First-principles data

One H2 molecule in a-TiO$_2$ (at the saddle point of the hop through one cell's limiting aperture, a ring window of 4 Ti and 4 O atoms, centered 1.83 Å from the closest atom of the undeformed glass, nearest contact H–O 1.91 Å) was studied in r2SCAN+rVV10 (remark: a learned potential made the glass; for the intact gas, which may also react with the glass), where its harmonic wavenumber of the guest with the glass held still (highest mode) equals 4060 cm-1, its harmonic wavenumber of the guest with the glass held still (2nd highest mode) equals 1230 cm-1, its harmonic wavenumber of the guest with the glass held still (3rd highest mode) equals 1090 cm-1, its harmonic wavenumber of the guest with the glass held still (4th highest mode) equals 960 cm-1 and its harmonic wavenumber of the guest with the glass held still (5th highest mode) equals 410 cm-1.